First-principles data

HSE06 on r2SCAN geometries gives an O atom (neighbours Zn at 1.86 Å (which has 3 O), Zn at 1.95 Å (4 O), In at 2.05 Å (5 O); 2.68 Å from the defect) at interstitial H (charge 0; as H on metal; nearest metals Zn at 1.6 Å, In at 2.1 Å, Zn at 3.2 Å, In at 3.5 Å and Ga at 3.6 Å) in a-InGaZnO4 (low density, 4.75 g/cc) (remark: a learned potential made the glass; the structure isn't a minimum in HSE06; this form is never the stable one in HSE06) a net s spin on the atom (in its PAW sphere) of 0.003 electrons and a net p spin on the atom (in its PAW sphere) of 0.120 electrons.
GGA-PBEsol predicts that vacancy-compensated Mg-doped HfO2 (monoclinic, P21/c) with 3.12% Mg on cation sites and 1.56% vacancies on O sites (clamped to the polar phase's (001) plane at -3% biaxial strain, in its own lowest orientation, one quasi-random Hf31MgO63 cell) (remark: not checked against measurements) has an energy relative to the polar Pca21 film of -48.2 meV per formula unit.
ωB97X-D3(BJ) predicts that the product complex of the gas-phase ligand exchange TaF5 + Al(N(CH3)2)3 → Ta(N(CH3)2)F4 + Al(N(CH3)2)2F (singlet) has a Al-F distance (bond that the reaction forms) of 1.68 Å and a Al-F Mayer bond order (bond that the reaction forms) of 1.10.
B2GP-PLYP-D3(BJ)//ωB97X-D3(BJ) predicts that the loss of I⁻ from AuI2 on gas-phase electron attachment to leave neutral AuI (remark: not checked against measurements; includes a large, rough spin-orbit shift) has a thermochemical threshold energy at 0 K of -0.95 eV.
PBEsol ΔSCF on r2SCAN+rVV10 geometries gives a C atom (in a molecule with no bond to the surface; bonded to H, 2 C and Ru; one of 10 alike) of intact adsorbed RuCp2 on a-SiO2 functionalized with OH at 4.1 groups/nm² (coverage 0.69 per nm²) (remark: not checked against measurements; one small patch, and a learned potential made the glass; the surface is metastable, as it has a lower form) a core-level C 1s binding-energy shift (relative to C bonded to H, 2 C and Ru in gaseous RuCp2) of 0.16 eV.
PBEsol on rescaled r2SCAN geometries predicts that a free-standing 3.93 nm thick (100) film of Cu [Fm-3m] (22 atomic layers) (remark: not checked against measurements) has an excess energy over the bulk crystal (0 K) of 0.064 eV/atom and an excess energy per nominal surface area (0 K) of 1.77 J/m².
TASK predicts that Al on In's site near the interface of amorphous Al2O3 on bixbyite In2O3(001) (6.6 Å into the bixbyite In2O3 from interface 1) (remark: one site in one model; shallow levels aren't counted) has a stable charge with the Fermi level at the VBM of bixbyite In2O3 of 2 e and a stable charge with the Fermi level at the CBM of bixbyite In2O3 of 0.00 e.
r²SCAN predicts that substitutional Co at the Rh site of the Σ5 (310)[001] symmetric tilt grain boundary in CsCl-type RhAl (most stable site, one solute atom per 0.84 nm²) has a shortest Co-Al distance from the solute of 2.46 Å, a shortest Co-Rh distance from the solute of 2.46 Å, a Hirshfeld magnetic moment of the Co solute of 1.33 μB and a Voronoi volume of the Co solute of 13.8 Å³.
GGA-PBEsol predicts that a K atom occupying an Al lattice site in corundum (Al2O3) (charge -2, K relaxed off the site) has an on-site force constant of K (softest direction) of 6.8 eV/Å², an on-site force constant of K (intermediate direction) of 21.6 eV/Å² and an on-site force constant of K (stiffest direction) of 21.6 eV/Å².
ωB97M-V//ωB97X-D3(BJ) predicts that the gas-phase ion-pair formation e⁻ + ZnCl2(py) → ZnCl(py)⁺ + Cl⁻ + e⁻ (py: pyridine) (remark: not checked against measurements) has a thermochemical threshold energy at 0 K of 6.76 eV.
r2SCAN with semicore states predicts that an O atom (bonded to 4 Zn at 1.91 to 1.97 Å) in a-In–Ga–Zn–O with cation ratio In:Ga:Zn = 4:2:3 (defect-free, quenched sample 2) (remark: such values missed their lab check; a learned potential made the glass) has a quadrupole coupling C_Q of ¹⁷O of -1.75 MHz.
PBE0-D3(BJ) predicts that the gas-phase reaction S(OtBu)2 → S(OH)(OtBu) + Me2C=CH2 (remark: not checked against measurements) has a reaction enthalpy at 298 K of 79.4 kJ/mol and a reaction entropy at 298 K and 1 bar of 195 J/(mol K).